Calculated properties

formula; system; method; remark; elastic stiffness constant C44 [GPa]; elastic stiffness constant C55 [GPa]; elastic stiffness constant C66 [GPa]
polar orthorhombic (Pca21) ZrO2 with Al on 12.5% of the cation sites, Ge on 6.25% of the cation sites and compensating vacancies on 3.12% of the O sites; stress-free, one quasi-random Zr26Al4Ge2O62 cell, single domain, axis 1 the long one and 3 along the polarization as counted from fluorite; r²SCAN; "not checked against measurements; the polar phase is strongly distorted"; 58; 18; 74